Compound  Symmetry  Method  Result
Mg5Pd6Cu  Immm  r²SCAN  mean Bader charge (Mg) 1.59 e; mean Bader charge (Pd) -1.33 e; mean Bader charge (Cu) 0.06 e
Ti2Au3  P4/nmm  r²SCAN  mean Bader charge (Ti) 1.31 e; mean Bader charge (Au) -0.88 e